{"formula": "intermetallic Ca₂RhCuIn", "sg": "Imm2", "case": "(110) slab, terminated by a half-occupied layer of In over Ca", "xc": "r2SCAN meta-GGA", "outer atoms move out from slab middle (In) [Å]": -0.12}
{"formula": "LiSr2ReN4", "sg": "P21/m", "case": "(10-2) surface, ending in SrN (out of Sr2N) over Sr (out of Sr2N) and N", "xc": "r2SCAN meta-GGA", "outer atoms move out from slab middle (N) [Å]": -0.11, "outer atoms move out from slab middle (Sr) [Å]": -0.21}
{"formula": "Ge1 Te6 V1", "sg": "C2/m", "case": "(20-1) slab, terminated by Te over Te and Te", "xc": "r2SCAN+rVV10", "outer atoms move out from slab middle (Te) [Å]": 0.02}
{"formula": "copper ruthenium oxide (Cu₂Ru₃O₈)", "sg": "C2/m", "case": "(310) slab, terminated by O over RuO", "xc": "r2SCAN meta-GGA", "outer atoms move out from slab middle (O) [Å]": -0.14}
{"formula": "intermetallic YMg₂Co", "sg": "P-1", "case": "(001) slab, terminated by Mg over Mg and Y", "xc": "r2SCAN meta-GGA", "outer atoms move out from slab middle (Mg) [Å]": -0.03}
{"formula": "calcium niobium oxide (CaNb₂O₆)", "sg": "C2/m", "case": "(010) slab, terminated by CaNb₂O₆ over CaNb₂O₆", "xc": "r2SCAN meta-GGA", "outer atoms move out from slab middle (Ca) [Å]": -0.23, "outer atoms move out from slab middle (Nb) [Å]": -0.09}
{"formula": "silver platinum fluoride (AgPtF₆)", "sg": "P-1", "case": "(112) slab, terminated by F over F and 4 F", "xc": "r2SCAN meta-GGA", "outer atoms move out from slab middle (F) [Å]": 0.04}
{"formula": "ZrSi2", "sg": "Cmcm", "case": "(001) surface, ending in ZrSi2 over ZrSi2", "xc": "r2SCAN meta-GGA", "outer atoms move out from slab middle (Zr) [Å]": -0.07}
{"formula": "Cu2 S3 Si1", "sg": "Cmc2₁", "case": "(110) slab, terminated by CuSiS₂ over Cu₂S₂", "xc": "r2SCAN meta-GGA", "outer atoms move out from slab middle (Cu) [Å]": -0.52, "outer atoms move out from slab middle (Si) [Å]": -0.54, "outer atoms move out from slab middle (S) [Å]": 0.13}
{"formula": "C₆H₈Ag₂N₄O₆S", "sg": "P-1", "case": "(11-1) slab, terminated by H (out of AgCHO) over HO (out of HO₂), a half-occupied layer of H, CNO, a half-occupied layer of H, O (out of HO₂), AgH, CH₂N₂SO, C, AgCO (out of AgCHO) and H", "xc": "r2SCAN+rVV10", "outer atoms move out from slab middle (H) [Å]": -0.37}
{"formula": "Ca5 O14 Te3", "sg": "Cmce", "case": "(110) slab, terminated by Ca over a half-occupied layer of Ca₂O₂ and O", "xc": "r2SCAN meta-GGA", "outer atoms move out from slab middle (Ca) [Å]": -0.40}
{"formula": "intermetallic ScTiRu₂", "sg": "Fm-3m", "case": "(111) slab, terminated by a half-occupied layer of Sc over Ru", "xc": "r2SCAN meta-GGA", "outer atoms move out from slab middle (Sc) [Å]": -0.07}
{"formula": "D019 WIr₃", "case": "(0001) slab, terminated by WIr₃ over WIr₃", "xc": "r2SCAN meta-GGA", "outer atoms move out from slab middle (W) [Å]": -0.11, "outer atoms move out from slab middle (Ir) [Å]": -0.04}
{"formula": "CuZrF6", "sg": "P-1", "case": "(111) surface, ending in F over 2 F", "xc": "r2SCAN meta-GGA", "outer atoms move out from slab middle (F) [Å]": 0.03}
{"formula": "titanium molybdenum nitride (Ti₃MoN₄)", "sg": "Pm-3m", "case": "(110) slab, terminated by a half-occupied layer of Ti₂N₂ over TiMoN₂", "xc": "r2SCAN meta-GGA", "outer atoms move out from slab middle (Ti) [Å]": -0.22, "outer atoms move out from slab middle (N) [Å]": 0.04}
{"formula": "Ca2LaRh", "sg": "Cmcm", "case": "(021) surface, ending in La over Rh", "xc": "r2SCAN meta-GGA", "outer atoms move out from slab middle (La) [Å]": -0.09}
{"formula": "vanadium sulfide (VS₃)", "sg": "P2₁/m", "case": "(001) slab, terminated by 2 S over V", "xc": "r2SCAN+rVV10", "outer atoms move out from slab middle (S) [Å]": 0.00}
{"formula": "calcium oxide (CaO₂)", "sg": "C2/c", "case": "(111) slab, terminated by O over Ca, O and O", "xc": "r2SCAN meta-GGA", "outer atoms move out from slab middle (O) [Å]": 0.05}
{"formula": "rhombohedral Fe₂(SO₄)₃", "case": "(10-14) slab, terminated by O over Fe₂O₃", "xc": "r2SCAN+U", "outer atoms move out from slab middle (O) [Å]": 0.10}
{"formula": "Cl1 Lu1 O4 W1", "sg": "P-1", "case": "(010) slab, terminated by Cl over O", "xc": "r2SCAN meta-GGA", "outer atoms move out from slab middle (Cl) [Å]": 0.19}
{"formula": "KSrPO4", "sg": "Pnma", "case": "(210) surface, ending in O over O", "xc": "r2SCAN meta-GGA", "outer atoms move out from slab middle (O) [Å]": -0.17}
{"formula": "rhombohedral CdSnO₃", "case": "(01-12) slab, terminated by O over O and Cd", "xc": "r2SCAN meta-GGA", "outer atoms move out from slab middle (O) [Å]": 0.00}
{"formula": "yttrium tantalum nitride (YTaN₂)", "sg": "Pnma", "case": "(111) slab, terminated by N over Y, Ta, N, YTa and 4 N", "xc": "r2SCAN meta-GGA", "outer atoms move out from slab middle (N) [Å]": -0.15}
{"formula": "Mg6 S5 Se1", "sg": "C2/m", "case": "(10-1) slab, terminated by Mg6 S5 Se1 over Mg6 S5 Se1", "xc": "r2SCAN meta-GGA", "outer atoms move out from slab middle (Mg) [Å]": -0.12, "outer atoms move out from slab middle (S) [Å]": 0.05, "outer atoms move out from slab middle (Se) [Å]": 0.21}
{"formula": "Cd4 O1 S3", "sg": "Pmn2₁", "case": "(110) slab, terminated by S over Cd and S", "xc": "r2SCAN meta-GGA", "outer atoms move out from slab middle (S) [Å]": 0.09}
{"formula": "intermetallic Zr₂Co₂In", "sg": "P4/mbm", "case": "(110) slab, terminated by a half-occupied layer of In over Zr", "xc": "r2SCAN meta-GGA", "outer atoms move out from slab middle (In) [Å]": -0.09}
{"formula": "intermetallic Fe₇Co", "sg": "Immm", "case": "(011) slab, terminated by a half-occupied layer of Fe over Fe, Fe, Fe and Co", "xc": "r2SCAN meta-GGA", "outer atoms move out from slab middle (Fe) [Å]": -0.18}
{"formula": "Heusler GdAg₂In", "case": "(110) slab, terminated by GdAg₂In over GdAg₂In", "xc": "r2SCAN meta-GGA", "outer atoms move out from slab middle (Gd) [Å]": 0.01, "outer atoms move out from slab middle (Ag) [Å]": 0.09, "outer atoms move out from slab middle (In) [Å]": -0.09}
{"formula": "lanthanum indium telluride (La₃InTe₆)", "sg": "Cmc2₁", "case": "(110) slab, terminated by Te over LaTe", "xc": "r2SCAN+rVV10", "outer atoms move out from slab middle (Te) [Å]": -0.01}
{"formula": "gallium aluminum vanadium oxide (Ga₂AlVO₆)", "sg": "C2/c", "case": "(001) slab, terminated by O over 2 O", "xc": "r2SCAN+U", "outer atoms move out from slab middle (O) [Å]": -0.02}
{"formula": "intermetallic MnIr₈", "sg": "I4/mmm", "case": "(110) slab, terminated by 3 Ir over MnIr₂", "xc": "r2SCAN meta-GGA", "outer atoms move out from slab middle (Ir) [Å]": -0.10}
{"formula": "CuSb2F12", "sg": "P-1", "case": "(010) surface, ending in half a plane of Cu over 6 F", "xc": "r2SCAN+rVV10", "outer atoms move out from slab middle (Cu) [Å]": -2.23}